Calculated properties

| formula | space group | functional | result |
|---|---|---|---|
| Ag12AuSn3 | Fmm2 | PET-MAD-S 1.6 (machine-learned potential) | softest optical mode frequency at q = 0 (negative if unstable) 57.34 cm⁻¹ |
| hexagonal close-packed Zr | - | WC | density of states within about 0.2 eV of the Fermi energy 1.113 states/eV per atom; average Fermi velocity 2.872 10⁵ m/s |